a Σ = 19 (116) copper grain boundary with a substitutional oxygen solute on the compact site was studied in DFT (r2SCAN), where its grain-boundary free volume equals 0.435 Å and its specific resistance equals 0.365 fΩ m².

a Σ5(210) grain boundary in Cu with C in hole 1 was studied in DFT (r2SCAN), where its ΔE_seg per defect equals -0.8 eV, its grain boundary energy equals 0.11 J m⁻², its grain-boundary free volume equals 0.507 Å and its specific resistance equals 0.635 fΩ m².

O/Ir(111) (ε = +1%) was studied in BEEF-vdW (VASP, free layers: 2, k points: 12, layers: 7), where its adsorption energy of oxygen at a coverage of 1/4 ML equals -1.57 eV and its adsorbate-induced work function change at 1/4 ML equals 0.27 eV.

Within r2SCAN (VASP), oxygen on Pd_ML/Pt(111) exposed to 30 L O₂ at 200 K is found to have a differential O adsorption energy at the final coverage of -1.45 eV and an average adsorption energy per O atom of -1.38 eV.

Within r2SCAN (our DFT code, on a learned potential's structure, cutoff ev: 650, mesh ang: 32), Ru (112̄2) GB with C_i (site 1) + O_i (site 3) is found to have a ΔE_seg per defect of -0.71 eV and a grain boundary energy of -0.16 J m⁻².

Within r2SCAN (our DFT code, on VASP's structure, k points: 4, spin orbit: False), silicon contacted by amorphous Pt₀.₅₀Si₀.₅₀ (sample 1) with Sb in place of Si at site 1 of plane 4 (4 neighboring Si atoms) is found to have a bulk-to-site segregation energy of -0.64 eV and an electron Schottky barrier shift Δφ_Bn of -1.05 eV.

a Σ9(221) coincidence-site-lattice boundary in rhodium hosting oxygen in interstitial cavity no. 1 was studied in r2SCAN (VASP, on a learned potential's structure, cutoff ev: 450, mesh ang: 32, semicore: True), where its ΔE_seg per defect equals -1.06 eV.

Within the mean of r2SCAN and BEEF-vdW, an oxygen adlayer on Fe(110) is found to have an adsorption energy of oxygen at a coverage of 1/4 ML of -3.41 eV, an E_ads(O) from 1/4 to 1/2 ML of -2.25 eV, an oxygen adsorption energy for the coverage step from 1/2 to 1 ML of -1.33 eV, an adsorbate-induced work function change at 1/4 ML of 0.50 eV, a frequency of the oxygen vibration normal to the surface at 1/4 ML coverage of 477 cm^-1 and a ΔE for exchanging the top two layers in the presence of oxygen of 0.00 eV atom⁻¹.

Σ9(114) Mo GB + S_Mo (loose site) was studied in r2SCAN (VASP, on a learned potential's structure, cutoff ev: 450, mesh ang: 32, semicore: True), where its ΔE_seg per defect equals -1.62 eV and its grain boundary energy equals 0.89 J m⁻².

Within CCSD(T) (PySCF, basis: cc-pV(T+d)Z), the reaction in which SnHF inserts into the bond between H₃Si and fluorine is found to have a prereactive complex binding energy of 34.19 kJ mol⁻¹.

Within DFT (r2SCAN), Ga_Ge at the a-Ti₀.₅₀(Si,Ge)0.50/Si₀.₅Ge₀.₅ interface (wide sample 3, plane 1, site 7, neighbors: 3 Ti, 2 Ge, 1 Si) is found to have a change in volume relative to the undoped structure of -0.549 Å3, a residual energy after dopant removal of -6e-05 eV and a size of the volume change retained after the dopant is taken out of 0.10 Å3.

oxygen on Ru(0001) at -2% strain was studied in r2SCAN (VASP, free layers: 3, k points: 16, layers: 7), where its adsorption energy of oxygen at a coverage of 1/4 ML equals -3.02 eV and its adsorbate-induced work function change at 1/4 ML equals 0.20 eV.

As migration along Si³⁺–O–Si⁴⁺ in a-SiO₂ with an O vacancy (across bridge 4, Si–O–Si angle 119°, charge state +1) was studied in HSE06 (VASP, on relaxed structures, force limit: 0.06, mesh: 1, relaxer: hse06), where its E_final − E_initial for the jump equals 0.440 eV.

O/Ni(1 ML)/Cu(111) (ε = -2%) was studied in r2SCAN (our DFT code, four layers), where its adsorption energy of oxygen at a coverage of 1/4 ML equals -2.83 eV and its E_ads(O) from 1/4 to 1/2 ML equals -1.74 eV.

Within r2SCAN (VASP, unrelaxed, k points: 4), the P-doped a-Ti₀.₅₀(Si,Ge)0.50/Si₀.₅Ge₀.₅ contact (sample 22, dopant on Ge site 3 in plane 5, with 2 Ge and 2 Si neighbors) is found to have a bulk-to-site segregation energy of -0.31 eV and an electron Schottky barrier shift Δφ_Bn of -0.770 eV.

Within r2SCAN (VASP, relaxed, mesh: 4), the atomic jump of H along Si¹⁺→O→Si⁴⁺ at the SiO₂/Si(110) interface (structure D, crossing no. 16, θ(Si–O–Si) = 140°) is found to have an energy of formation relative to the atom in the silicon crystal of -0.09 eV.